{"compound": "tetragonal Mg4PdAu5", "space_group": "P4/mmm, tetragonal", "method": "r2SCAN", "nearest neighbours (Mg–Au) [Å]": 2.76, "nearest neighbours (Pd–Au) [Å]": 2.81}
{"compound": "monoclinic Tl2SrBe2F8", "space_group": "C2, monoclinic", "method": "r²SCAN+rVV10", "nearest neighbours (Be–F) [Å]": 1.54, "nearest neighbours (Sr–F) [Å]": 2.49, "nearest neighbours (Tl–F) [Å]": 2.63}